Computed values

1. Y2Sc3AgSe8 (R3m): MACE-MPA-0 (machine-learned potential) E_f -1.56 eV per atom
2. LuFeO3 (R-3c): DFT (LDA) (remark: doubtful: it includes the strain energy of another functional's geometry) E_f -2.53 eV per atom
3. OsAsSb (Pmn21): DFT (LDA) (remark: doubtful: it includes the strain energy of another functional's geometry) E_f -0.10 eV per atom
4. Tl4GeSb2Te (I-42m): optB88-vdW E_f 0.12 eV per atom
5. Sn3P4 (P-43m): DFT-r2SCAN E_f 0.04 eV per atom
6. trigonal Al₃InN₃Sb (P3m1): DFT-HSE06 (remark: doubtful: it includes the strain energy of another functional's geometry) E_f -0.95 eV per atom
7. tetragonal Ni₅SbTe₂ (I4/mmm): DFT (LDA) (remark: doubtful: it includes the strain energy of another functional's geometry) E_f -0.18 eV per atom
8. orthorhombic Rh₂Mo (Immm): DFT-PBEsol E_f -0.18 eV per atom
9. TiRu4 (I4/m): LAK (remark: doubtful: it includes the strain energy of another functional's geometry) E_f -0.11 eV per atom
10. cubic ZnNiRhZr (F-43m): DFT-r2SCAN E_f -0.56 eV per atom
11. rhombohedral ZnHg₃CdSe₅ (R3m): PET-OMat-S (machine-learned potential) E_f -0.36 eV per atom
12. trigonal Ga₂Ni₃Mn (P-3m1): OFR2 E_f -0.34 eV per atom
13. hexagonal AgRbSe (P6₃/mmc): DFT-PBEsol E_f -0.66 eV per atom
14. trigonal TaSi₅C₄Ge₂ (P3m1): r2SCAN-L E_f 0.21 eV per atom
15. monoclinic NbLuO₄ (P2/c): DFT-r2SCAN E_f -3.43 eV per atom
16. rhombohedral ZnNiPtLa (R3m): DFT-PBEsol E_f -0.62 eV per atom